| crystal | space group | functional | luminous transmittance T$_{lum}$ for a 10 nm thin film [%] |
|---|---|---|---|
| Mg4RuPtSi2 | P-6m2 | DFT-r2SCAN | 32 |
| Sr2PdZn3 | Fmmm | DFT-r2SCAN | 39 |
| CaMg2Pd2Ge2 | R-3m | DFT-r2SCAN | 53 |
| BaAu2Sn | R-3m | DFT-r2SCAN | 47 |
| YCu$_2$As$_2$O$_4$Se$_2$ | C2/m | DFT-r2SCAN | 58 |
| LiSr2Pd4As3 | P-4m2 | DFT-r2SCAN | 42 |
| SrInSi | P6$_3$/mmc | DFT-r2SCAN | 35 |
| Hg$_2$AsF$_6$ | C2/m | r²SCAN+rVV10 | 85 |